orthorhombic calcium titanium oxide (CaTi2O4) (Cmcm, #63), substitutional Ta impurity at the Ti site, 1 out of 12 by HISS -> density of states N(E) averaged over approximately E_F ± 0.4 eV 0.092 states/eV per atom